Computed values

[r2SCAN meta-GGA] a-InGaZnO4 (cooling rate 3 K/ps), In atom (bonded to 5 O; to 6 O without the defect; 3.67 Å from the defect) at an O vacancy holding one H (charge -1; as H on metal; the missing O was bonded to 1 Ga and 2 Zn; nearest metals Ga at 1.8 Å, Zn at 2.0 Å, Zn at 2.7 Å, Ga at 3.0 Å and Ga at 3.3 Å) (remark: not checked against measurements; a learned potential made the glass; metals trap two of the electrons, and in HSE06 such forms are almost never as stable as charge +1; includes a lasting rearrangement of the glass; without the cell's charged background, about 0.2 eV higher per unit of positive charge; with the core hole its sign may differ): initial-state In 1s binding-energy shift (relative to its element's mean in the defect-free film) = 0.54 eV, initial-state In 1s binding-energy shift (relative to the same atom without the defect) = -0.07 eV